Calculated properties

HSE06 hybrid DFT gives NaLi5Bi2 (P3m1) (on the lattice of NaLi5Sb2) a calculated E_g^dir of 1.242 eV. WC predicts that calcite (CCaO3) (under +0.75% shear between [1-100] and [0001]) has a calculated E_g^dir of 4.964 eV.